Ti2NbB6 [P6/mmm] by DFT (r2SCAN) -> quadrupole coupling size (Nb) 39.3 MHz, highest NQR line (Nb) 6.54 MHz, field gradient Vzz (B) 0.21 ×10²¹ V/m², field gradient's asymmetry (B) 0.78, quadrupole coupling size (B) 0.204 MHz, highest NQR line (B) 0.112 MHz
ZnCu₄La₂Si₃ [No. 115] by DFT (r2SCAN) -> quadrupole coupling size (Zn) 5.07 MHz, highest NQR line (Zn) 1.52 MHz
InAuZrHf [No. 99] by DFT (r2SCAN) -> quadrupole coupling size (Zr) 13.5 MHz, highest NQR line (Zr) 4.05 MHz, field gradient Vzz (In) -14.0 ×10²¹ V/m², field gradient's asymmetry (In) 0.00, quadrupole coupling size (In) 262 MHz, highest NQR line (In) 43.7 MHz
CrAl₂La₃O₉ [No. 164] by r²SCAN+U -> quadrupole coupling size (Cr) 0.328 MHz, highest NQR line (Cr) 0.166 MHz
InIrHf [No. 189] by DFT (r2SCAN) -> quadrupole coupling size (In) 207 MHz, highest NQR line (In) 34.2 MHz
AlBiS₂ [No. 156] by r²SCAN+rVV10 -> quadrupole coupling size (Al) 0.825 MHz, highest NQR line (Al) 0.248 MHz
Ca2Mg [I4/mmm] by DFT (r2SCAN) -> quadrupole coupling size (Mg) 0.439 MHz, highest NQR line (Mg) 0.132 MHz
BiNbTi₂ [No. 123] by DFT (r2SCAN) -> quadrupole coupling size (Nb) 89.9 MHz, highest NQR line (Nb) 15.0 MHz, field gradient Vzz (Bi) -13.7 ×10²¹ V/m², field gradient's asymmetry (Bi) 0.00, quadrupole coupling size (Bi) 140 MHz, highest NQR line (Bi) 23.4 MHz
AlCrRu₂ [No. 123] by DFT (r2SCAN) -> quadrupole coupling size (Cr) 11.7 MHz, highest NQR line (Cr) 5.85 MHz, field gradient Vzz (Al) 0.33 ×10²¹ V/m², field gradient's asymmetry (Al) 0.00, quadrupole coupling size (Al) 1.16 MHz, highest NQR line (Al) 0.347 MHz
CuGd₂KS₄ [No. 63] by DFT (r2SCAN) -> quadrupole coupling size (Gd) 64.1 MHz, highest NQR line (Gd) 32.2 MHz, field gradient Vzz (Cu) -2.29 ×10²¹ V/m², field gradient's asymmetry (Cu) 0.86, quadrupole coupling size (Cu) 12.2 MHz, highest NQR line (Cu) 6.81 MHz
Ga₄Pd₂RhSr [No. 166] by DFT (r2SCAN) -> quadrupole coupling size (Pd) 14.8 MHz, highest NQR line (Pd) 4.44 MHz
Al₉Cu₂Sr [No. 141] by DFT (r2SCAN) -> quadrupole coupling size (Cu) 2.09 MHz, highest NQR line (Cu) 1.12 MHz
IrFeYGe₂ [No. 119] by DFT (r2SCAN) -> quadrupole coupling size (Ge) 29.1 MHz, highest NQR line (Ge) 4.80 MHz
CuLi₂NaH₄ [No. 121] by DFT (r2SCAN) -> quadrupole coupling size (Li) 0.099 MHz, highest NQR line (Li) 0.050 MHz, field gradient Vzz (Cu) 0.44 ×10²¹ V/m², field gradient's asymmetry (Cu) 0.00, quadrupole coupling size (Cu) 2.32 MHz, highest NQR line (Cu) 1.16 MHz
Cs6Au3ICl2 [C2/m] by r²SCAN+rVV10 -> quadrupole coupling size (Cl) 0.531 MHz, highest NQR line (Cl) 0.276 MHz
Sc2CuIn [P4/mmm] by DFT (r2SCAN) -> quadrupole coupling size (Cu) 11.1 MHz, highest NQR line (Cu) 5.54 MHz, field gradient Vzz (In) -7.64 ×10²¹ V/m², field gradient's asymmetry (In) 0.00, quadrupole coupling size (In) 143 MHz, highest NQR line (In) 23.8 MHz